DFT results

r2SCAN+rVV10 predicts that PuPmNa2Te4 (P2/m, monoclinic) has a me* (5° from [100]) of 4.6 m_0, a conduction-band effective mass along b of 16 m_0 and an electron effective mass along a direction 5° from the reciprocal axis c* of 38 m_0.